Computed values

Task: estimate the PBE0+SOC result for CuHfLaS4 (#74).
Answer: calculated lowest direct bandgap 1.924 eV

Task: estimate the DD-RSH-CAM result for CdAlSbSe (R3m) (on the lattice of CdAlSbS).
Answer: calculated lowest direct bandgap 1.641 eV

Task: estimate the HSE06+D3(BJ) result for Hf2PtS5Se (P3m1) (+2% uniaxial strain along [1-100]).
Answer: calculated lowest direct bandgap 1.877 eV, strain-induced change in total energy 4.005 meV atom⁻¹ and longitudinal stress in uniaxial tension (+) or compression (−) 3.173 GPa

Q: What does HSEsol give for AlB4N5 (#44) (-1% biaxial strain in the (001) plane)?
A: The calculated lowest direct bandgap is 4.693 eV.